When Pd2NiSn in Fm-3m is calculated with HSE06, the formation energy is -0.5 eV/atom. We ran LDA on tetragonal Mo-Ru-Al compound MoRu₄Al₃ in P4/mmm, #123 and found that its volume is 13 Å³/atom. We ran SevenNet-l3i5 (machine-learned potential) on hexagonal Mo-Al compound Mo₂Al in P6₃/mmc, #194 and found that its elastic constant C44 is 11.35 GPa, its Poisson's ratio (Hill average) is 0.435, its longitudinal speed of sound in a polycrystal is 5.483 km/s, its transverse speed of sound in a polycrystal is 1.863 km/s and its elastic Debye temperature is 253.5 K. We ran LDA on Ta4P4TeSe3 in C2 (remark: doubtful: it includes the strain energy of another functional's geometry) and found that its formation energy is -0.7 eV/atom. When cubic Sc-Ir-Rh-Ga compound ScIrRhGa in F4̄3m, #216 (with the lattice vectors of ScIrCoGa) is calculated with r²SCAN+SOC, the calculated band gap is 0.0 eV. When tetragonal cobalt hafnium silicide Co₂HfSi₂ in I4/mmm, #139 (+0.75% (100) biaxial strain) is calculated with PBEsol, the volume is 13 Å³/atom. We ran HSE06+D3 on rhombohedral beryllium sulfide in R3̄m, #166 and found that its highest zone-centre vibration of the computed cell is 699.1 cm⁻¹. When orthorhombic La₂AsSe in Pmmn, #59 is calculated with PBEsol, the calculated band gap is 0.0 eV. When orthorhombic Sr-Pd-Pt-Pb compound Sr₂PdPtPb₆ in Amm2, #38 is calculated with optB88-vdW (remark: doubtful: it includes the strain energy of another functional's geometry), the formation energy is -0.3 eV/atom. When AgCuF6 in P312 is calculated with r²SCAN (remark: doubtful), the lattice constant c is 4.651 Å. When rhombohedral Cu₃AsSe₃S in R3m, #160 is calculated with r²SCAN+D4, the density of states within about 0.4 eV of the Fermi level is 0.407 states/eV per atom and the energy of mixing from Cu3AsS4 and Cu3AsSe4 in the P-43m structure is 4.486 meV/atom. When tetragonal La-Co-Ga compound LaCoGa₃ in I4mm, #107 (with the lattice vectors of LaCoSi₃) is calculated with MS1, the density of states within about 0.2 eV of the Fermi level is 0.709 states/eV per atom.